HfO2, tetragonal, S.G. P42/nmc, clamped to the polar phase's (111) plane at -3% biaxial strain, in its own lowest orientation
functional: HSE06 on r2SCAN+rVV10 geometries
remark: not checked against measurements; the tetragonal cell is distorted, and is tetragonal only on average
highest filled level relative to the polar Pca21 film's (aligned at the anions): -0.28 eV
lowest empty level relative to the polar Pca21 film's (aligned at the anions): 0.24 eV

antipolar orthorhombic (Pbca) Hf0.5Zr0.5O2 with Ca on 3.12% of the cation sites and compensating vacancies on 1.56% of the O sites, clamped to the polar phase's (111) plane at +1% biaxial strain, in its own lowest orientation, one quasi-random Zr16Hf15CaO63 cell
functional: HSE06 on r2SCAN+rVV10 geometries
remark: not checked against measurements
highest filled level relative to the polar Pca21 film's (aligned at the anions): -0.09 eV
lowest empty level relative to the polar Pca21 film's (aligned at the anions): 0.23 eV

vacancy-compensated Mg-doped HfO2 (monoclinic, P21/c) with 3.12% Mg on cation sites and 1.56% vacancies on O sites, clamped to the polar phase's (111) plane at +3% biaxial strain, in its own lowest orientation, one quasi-random Hf31MgO63 cell
functional: HSE06 on r2SCAN+rVV10 geometries
remark: not checked against measurements
highest filled level relative to the polar Pca21 film's (aligned at the anions): -0.13 eV
lowest empty level relative to the polar Pca21 film's (aligned at the anions): -0.07 eV

P42/nmc-phase ZrO2 whose cation sites are 3.12% Mg and whose O sites are 1.56% vacant, the vacancies compensating the dopant, clamped to the polar phase's (001) plane at 0% biaxial strain, in its own lowest orientation, one quasi-random Zr31MgO63 cell
functional: HSE06 on r2SCAN+rVV10 geometries
remark: not checked against measurements
highest filled level relative to the polar Pca21 film's (aligned at the anions): -0.12 eV
lowest empty level relative to the polar Pca21 film's (aligned at the anions): 0.33 eV

antipolar Pbca phase of Hf0.5Zr0.5O2 with 6.25% Ti substitution on the cation sublattice, clamped to the polar phase's (001) plane at -2% biaxial strain, in its own lowest orientation, one quasi-random Hf15Zr15Ti2O64 cell
functional: HSE06 on r2SCAN+rVV10 geometries
remark: not checked against measurements
highest filled level relative to the polar Pca21 film's (aligned at the anions): -0.14 eV
lowest empty level relative to the polar Pca21 film's (aligned at the anions): -0.22 eV

polar orthorhombic (Pca21) Hf0.5Zr0.5O2 with Sc on 6.25% of the cation sites and compensating vacancies on 1.56% of the O sites, clamped to the polar phase's (111) plane at -3% biaxial strain, in its own lowest orientation, one quasi-random Hf15Zr15Sc2O63 cell
functional: HSE06 on r2SCAN+rVV10 geometries
remark: not checked against measurements
highest filled level relative to the polar Pca21 film's (aligned at the anions): 0.00 eV
lowest empty level relative to the polar Pca21 film's (aligned at the anions): 0.01 eV

Ce-doped tetragonal Hf0.5Zr0.5O2 (P42/nmc) with 6.25% of the cation sites substituted, clamped to the polar phase's (111) plane at -2% biaxial strain, in its own lowest orientation, one quasi-random Hf15Zr15Ce2O64 cell
functional: HSE06 on r2SCAN+rVV10 geometries
remark: not checked against measurements; the tetragonal cell is distorted, and is tetragonal only on average
highest filled level relative to the polar Pca21 film's (aligned at the anions): -0.16 eV
lowest empty level relative to the polar Pca21 film's (aligned at the anions): -0.20 eV

tetragonal (P42/nmc) ZrO2 with Al on 6.25% of the cation sites and compensating vacancies on 1.56% of the O sites, clamped to the polar phase's (001) plane at +1% biaxial strain, in its own lowest orientation, one quasi-random Zr30Al2O63 cell
functional: HSE06 on r2SCAN+rVV10 geometries
remark: not checked against measurements; the tetragonal cell is distorted, and is tetragonal only on average
highest filled level relative to the polar Pca21 film's (aligned at the anions): -0.11 eV
lowest empty level relative to the polar Pca21 film's (aligned at the anions): 0.08 eV